Calculated properties

Formula	Space group	Theory	Electron effective mass [m_e]
K4Tb3TmSe8	R-3m	r²SCAN+rVV10	0.57
BiMgInBr6	P-31c	r²SCAN+rVV10	0.87
Ca3Ce2ZrN6	C2/m	r2SCAN	5.70
Li$_{2}$CrP$_{2}$O$_{8}$	Cc, No. 9	r²SCAN+U	3.60
CuSrTeO$_{5}$	C2/c, No. 15	r2SCAN	5.30
ScK$_{2}$HCl$_{6}$	C2/m, No. 12	r²SCAN+rVV10	8.80
C$_{10}$H$_{8}$O$_{6}$Pb	C2/c, No. 15	r²SCAN+rVV10	3.30
sodium lithium titanium oxide (Na$_{3}$LiTi$_{2}$O$_{6}$)	C2/m, No. 12	r2SCAN	3.60
yttrium bromide (Y$_{2}$Br$_{3}$)	C2/m, No. 12	r²SCAN+rVV10	1.80
C$_{6}$H$_{10}$N$_{3}$O$_{6}$PZn	P$\bar{1}$, No. 2	r²SCAN+rVV10	8.60
CsMnF$_{4}$·2H$_{2}$O	C2/c, No. 15	r²SCAN+U	28.00
cesium barium niobium oxide (Cs$_{2}$BaNb$_{2}$O$_{7}$)	C2/m, No. 12	r2SCAN	0.79
In$_{2}$SeS	P3m1, No. 156	r²SCAN+rVV10	0.22
double perovskite CrMnLa$_{2}$O$_{6}$	-	r²SCAN+U	1.20
Mn$_{5}$V$_{2}$O$_{12}$H$_{4}$	C2/m, No. 12	r²SCAN+U	18.00
Na3Sr3SbAs2	P-62m	r²SCAN+rVV10	0.23